Calculated properties

| Compound | System | Functional | Remark | Mean effective coordination number of La | Mean bond length of La [Å] | Mean Bader charge of La [e] | Mean number of cations bound to F | Mean bond length of F [Å] | Mean Bader charge of F [e] |
|---|---|---|---|---|---|---|---|---|---|
| unsupported (001) nanosheet comprising 6 cationic layers of orthorhombic Pca21-Hf0.5Zr0.5O2 | polar axis c, Hf and Zr in alternate planes, 1×2 cell, with 2 × (OH⁻ added on the positive face and H⁺ added on the negative face), doped with 1 La for Hf and 1 F for O per 53 Å² cell, dopants in the outermost cation layer at the polarization's negative face | r2SCAN+rVV10 | not checked against measurements | 4.8 | 2.372 | 2.20 | 2 | 2.450 | -0.79 |